Computed values

Compound	Symmetry	Method	Vacuum work function [eV]
Pd5Tl3 (31-3)	C2/c	r²SCAN	4.25
Ta2MoTe2 (001)	I4/mmm	r2SCAN+rVV10	3.81